BiCo2F9 (P321) / r2SCAN+rVV10 (remark: not the ground state; doubtful: the cell's symmetry or starting geometry may have kept it from a lower structure) / density of states within about 0.4 eV of the Fermi level 0.392 states/eV per atom / spin polarisation near the Fermi level -93.48 %
Al6CuNiPt2 (Cm) / SevenNet-0 (machine-learned potential) / shear modulus (Hill average) 32.71 GPa / Young's modulus (Hill average) 90.16 GPa / Poisson's ratio (Hill average) 0.378 / longitudinal speed of sound in a polycrystal 4.796 km/s / transverse speed of sound in a polycrystal 2.123 km/s / elastic Debye temperature 286.6 K
TiK2S3 (C2/c), V_S[0] defect (6-fold site), 24-atom supercell, referenced to the pure elements / PBEsol / formation energy 2.47 eV
B4As3P (P-43m) / PBEsol / Vickers hardness (empirical estimate) 20.45 GPa / longitudinal speed of sound in a polycrystal 8.319 km/s / transverse speed of sound in a polycrystal 5.342 km/s / elastic Debye temperature 741.3 K
Ag3LiCl4 (I-42m) / WC (remark: doubtful: it includes the strain energy of another functional's geometry) / formation energy -0.78 eV/atom
In2GaAl2Sb5 (I-4m2), (100) surface, 4.5 Å film / PBEsol+D3 (remark: doubtful: it includes the strain energy of another functional's geometry) / surface energy 0.60 J/m2
PdRuLaSi2 (I-4m2), Zr_La defect, on 1 of 9 sublattice sites / PET-MAD-S 1.6 (machine-learned potential) / substitution energy 1.02 eV
CuScY, (110)-oriented slab, roughly 12 angstroms thick, using the ordered phase's crystallographic axes, outermost copper atoms replaced by silver / PBEsol / work function 3.28 eV
Mg3Pb5S8 (Amm2) / r2SCAN / theoretical widest gap near the Fermi level 1.262 eV / theoretical gap between filled and empty levels 1.262 eV
Co2GdSi2 (I4/mmm), V_Co[0] defect, 40-atom supercell, referenced to the pure elements / r2SCAN / formation energy 1.81 eV
AsNbO4 (P-1), neutral Nb-on-As antisite, 36-atom cell, from the pure elements / PET-OMat-S+D3(BJ) (machine-learned potential) / formation energy -1.12 eV
Ga3N2P (Imm2), Te_P defect, on 1 of 5 sublattice sites / r2SCAN+D3(BJ)+SOC (remark: doubtful: it includes the strain energy of another functional's geometry) / substitution energy 2.58 eV